First-principles data

1. amorphous mixed oxide of indium, gallium and zinc in the atomic proportions 2:3:1, In atom (bonded to 5 O; 3.02 Å from the defect) at an O vacancy holding one H (charge +1; as H on metal; the missing O was bonded to 1 In and 2 Ga; nearest metals Ga at 1.6 Å, In at 2.5 Å, Ga at 2.8 Å, Ga at 2.8 Å and In at 3.2 Å): HSE06 on r2SCAN geometries (remark: such values missed their lab check, which had only other elements; a learned potential made the glass; includes a lasting rearrangement of the glass) nuclear quadrupole interaction constant C_Q(¹¹⁵In) 180 MHz
2. amorphous In-Zn-O with In:Zn = 2:1, In atom (bonded to 5 O; 3.96 Å from the defect) at an O vacancy holding two H (charge +2; as one H on metal and a hydroxyl; the missing O was bonded to 4 In; nearest metals In at 1.9 Å, In at 2.4 Å, In at 2.5 Å, In at 2.9 Å and Zn at 3.5 Å): HSE06 on r2SCAN geometries (remark: such values missed their lab check, which had only other elements; a learned potential made the glass) nuclear quadrupole interaction constant C_Q(¹¹⁵In) 435 MHz
3. amorphous In-Zn-O with In:Zn = 5:1, In atom (bonded to 5 O at 2.08 to 2.18 Å), sample 6, generated by quenching, no defect introduced: r²SCAN (remark: such values missed their lab check, which had only other elements; a learned potential made the glass) nuclear quadrupole interaction constant C_Q(¹¹⁵In) 211 MHz, EFG asymmetry parameter η 0.88
4. amorphous In-Ga-O with In:Ga = 2:1, In atom (bonded to 5 O and 1 H; to 5 O without the defect; 1.98 Å from the defect) at interstitial H (charge -1; as H on metal; nearest metals In at 1.8 Å, In at 2.0 Å, In at 3.0 Å, In at 3.4 Å and Ga at 3.5 Å): HSE06 on r2SCAN geometries (remark: such values missed their lab check, which had only other elements; a learned potential made the glass; usually not the lowest form at this charge; includes a lasting rearrangement of the glass) nuclear quadrupole interaction constant C_Q(¹¹⁵In) 196 MHz
5. amorphous In-Ga-O with In:Ga = 3:1, In atom (bonded to 6 O and 1 H; to 6 O without the defect; 2.43 Å from the defect) at interstitial H (charge -1; as H on metal; nearest metals In at 2.0 Å, In at 2.1 Å, In at 2.1 Å, In at 2.4 Å and In at 4.0 Å): LAK on r2SCAN geometries (remark: such values missed their lab check, which had only other elements; a learned potential made the glass; usually not the lowest form at this charge) nuclear quadrupole interaction constant C_Q(¹¹⁵In) -206 MHz
6. amorphous In-Zn oxide (In:Zn = 1:3), In atom (bonded to 6 O; 3.46 Å from the defect) at interstitial H (charge -1; as H on metal; nearest metals Zn at 1.6 Å, Zn at 1.7 Å, Zn at 2.0 Å, Zn at 2.6 Å and Zn at 3.4 Å): r²SCAN (remark: such values missed their lab check, which had only other elements; a learned potential made the glass; usually not the lowest form at this charge; the sign means little, as η is near 1) nuclear quadrupole interaction constant C_Q(¹¹⁵In) 230 MHz, EFG asymmetry parameter η 0.99
7. amorphous mixed oxide of indium, gallium and zinc in the atomic proportions 3:2:1, In atom (bonded to 6 O; 2.71 Å from the defect) at interstitial H (charge +1; as a hydroxyl; nearest metals In at 2.6 Å, In at 2.7 Å, In at 2.7 Å, Ga at 2.8 Å and In at 3.0 Å): r²SCAN (remark: such values missed their lab check, which had only other elements; a learned potential made the glass; the sign means little, as η is near 1) nuclear quadrupole interaction constant C_Q(¹¹⁵In) -206 MHz, EFG asymmetry parameter η 0.99
8. amorphous In-Ga-O with In:Ga = 1:1, In atom (neighbours O at 2.09, 2.14, 2.19, 2.26, 2.34 and 2.52 Å; nearest metal In at 3.13 Å; 2.22 Å from the defect) at an O vacancy (charge +2; the missing O was bonded to 4 In; nearest metals In at 2.1 Å, In at 2.2 Å, In at 2.2 Å, In at 2.2 Å and Ga at 3.4 Å): r²SCAN (remark: such values missed their lab check, which had only other elements; a learned potential made the glass) nuclear quadrupole interaction constant C_Q(¹¹⁵In) 231 MHz, EFG asymmetry parameter η 0.72
9. amorphous mixed oxide of indium, gallium and zinc in the atomic proportions 4:1:1, In atom (neighbours O at 2.05, 2.07, 2.16, 2.19 and 2.29 Å; nearest metal In at 3.16 Å; 1.97 Å from the defect) at an O vacancy (charge +2; the missing O was bonded to 4 In; nearest metals In at 2.0 Å, In at 2.3 Å, In at 2.5 Å, In at 2.6 Å and In at 3.1 Å): r²SCAN (remark: such values missed their lab check, which had only other elements; a learned potential made the glass; includes a lasting rearrangement of the glass) nuclear quadrupole interaction constant C_Q(¹¹⁵In) -220 MHz, EFG asymmetry parameter η 0.26
10. am-In2O3, In atom (bonded to 4 O at 1.99 to 2.18 Å), sample 5, generated by quenching, no defect introduced: r²SCAN (remark: such values missed their lab check, which had only other elements; a learned potential made the glass) nuclear quadrupole interaction constant C_Q(¹¹⁵In) -277 MHz, EFG asymmetry parameter η 0.67
11. amorphous In-Ga-O with In:Ga = 1:2, In atom (neighbours O at 2.02, 2.07, 2.10, 2.20 and 2.30 Å; nearest metal Ga at 3.01 Å; 2.72 Å from the defect) at an O vacancy (charge +2; the missing O was bonded to 3 In and 1 Ga; nearest metals Ga at 2.3 Å, In at 2.3 Å, In at 2.4 Å, In at 2.7 Å and Ga at 2.9 Å): HSE06 on r2SCAN geometries (remark: such values missed their lab check, which had only other elements; a learned potential made the glass; the sign means little, as η is near 1) nuclear quadrupole interaction constant C_Q(¹¹⁵In) 368 MHz, EFG asymmetry parameter η 0.91
12. amorphous mixed oxide of indium, gallium and zinc in the atomic proportions 5:1:3, In atom (bonded to 5 O; 3.27 Å from the defect) at interstitial H (charge -1; as a hydroxyl; nearest metals In at 2.3 Å, Zn at 2.5 Å, In at 2.5 Å, In at 2.7 Å and Zn at 3.0 Å): LAK on r2SCAN geometries (remark: such values missed their lab check, which had only other elements; a learned potential made the glass; metals trap two of the electrons, and in HSE06 such forms are almost never as stable as charge +1; includes a lasting rearrangement of the glass) nuclear quadrupole interaction constant C_Q(¹¹⁵In) -198 MHz
13. amorphous In-Zn-O with In:Zn = 1:1, In atom (bonded to 6 O; 3.64 Å from the defect) at an O vacancy holding two H (charge +2; as one H on metal and a hydroxyl; the missing O was bonded to 2 In and 2 Zn; nearest metals Zn at 1.9 Å, In at 2.1 Å, Zn at 2.6 Å, In at 3.0 Å and In at 3.6 Å): r²SCAN (remark: such values missed their lab check, which had only other elements; a learned potential made the glass) nuclear quadrupole interaction constant C_Q(¹¹⁵In) 67 MHz, EFG asymmetry parameter η 0.85
14. melt-quenched amorphous InGaZnO4 (quench rate 3 K/ps), In atom (bonded to 5 O and 1 H; to 6 O without the defect; 1.94 Å from the defect) at an O vacancy holding one H (charge +1; as H on metal; the missing O was bonded to 2 In and 2 Zn; nearest metals Zn at 1.9 Å, In at 2.0 Å, Zn at 2.3 Å, In at 2.4 Å and Ga at 3.4 Å): HSE06 on r2SCAN geometries (remark: such values missed their lab check, which had only other elements; a learned potential made the glass) nuclear quadrupole interaction constant C_Q(¹¹⁵In) 194 MHz
15. amorphous In-Zn oxide (In:Zn = 1:2), In atom (bonded to 4 O and 1 H; to 4 O without the defect; 1.86 Å from the defect) at an O vacancy holding two H (charge +2; as one H on metal and a hydroxyl; the missing O was bonded to 1 In and 3 Zn; nearest metals Zn at 1.7 Å, In at 1.9 Å, Zn at 2.2 Å, Zn at 2.7 Å and In at 3.3 Å): LAK on r2SCAN geometries (remark: such values missed their lab check, which had only other elements; a learned potential made the glass) nuclear quadrupole interaction constant C_Q(¹¹⁵In) -170 MHz
16. amorphous In-Ga-Zn oxide (In:Ga:Zn = 10:1:1), In atom (bonded to 6 O; 3.71 Å from the defect) at an O vacancy holding one H (charge -1; as H on metal; the missing O was bonded to 2 In and 1 Ga; nearest metals In at 1.6 Å, In at 2.1 Å, Ga at 2.4 Å, Zn at 3.6 Å and In at 3.9 Å): r²SCAN (remark: such values missed their lab check, which had only other elements; a learned potential made the glass; it may ionize in a larger cell; metals trap two of the electrons, and in HSE06 such forms are almost never as stable as charge +1) nuclear quadrupole interaction constant C_Q(¹¹⁵In) -148 MHz, EFG asymmetry parameter η 0.56
17. amorphous mixed oxide of indium, gallium and zinc in the atomic proportions 1:2:1, In atom (bonded to 5 O; 3.64 Å from the defect) at an O vacancy holding one H (charge +1; as H on metal; the missing O was bonded to 2 Ga and 1 Zn; nearest metals Ga at 1.6 Å, Zn at 2.6 Å, Ga at 2.7 Å, Ga at 2.9 Å and Ga at 3.1 Å): LAK on r2SCAN geometries (remark: such values missed their lab check, which had only other elements; a learned potential made the glass) nuclear quadrupole interaction constant C_Q(¹¹⁵In) -109 MHz
18. amorphous mixed oxide of indium, gallium and zinc in the atomic proportions 5:1:6, In atom (bonded to 6 O; 2.55 Å from the defect) at interstitial H (charge +1; as a hydroxyl; nearest metals Zn at 2.4 Å, In at 2.5 Å, In at 2.6 Å, In at 2.7 Å and In at 3.0 Å): HSE06 on r2SCAN geometries (remark: such values missed their lab check, which had only other elements; a learned potential made the glass; the structure isn't a minimum in HSE06; the sign means little, as η is near 1) nuclear quadrupole interaction constant C_Q(¹¹⁵In) -122 MHz
19. amorphous In-Zn-O with In:Zn = 1:5, In atom (bonded to 5 O at 2.07 to 2.32 Å), sample 4, generated by quenching, no defect introduced: HSE06 on r2SCAN geometries (remark: such values missed their lab check, which had only other elements; a learned potential made the glass) nuclear quadrupole interaction constant C_Q(¹¹⁵In) -293 MHz